First-principles data

free-standing (001) slab of antipolar orthorhombic (Pbca) ZrO2 with 6 cation layers, indexed on a 10.1 × 5.3 × 5.1 Å cell, clean surfaces, 1 Ge substituting for Zr per 53 Å² cell, dopants in the central layers | r²SCAN on r²SCAN+rVV10 geometries (remark: not checked against measurements) | solution energy (taking up rutile GeO2 and giving off monoclinic ZrO2): 1.066 eV per Ge | magnitude of the change on doping in the vacuum-level step: 0.14 eV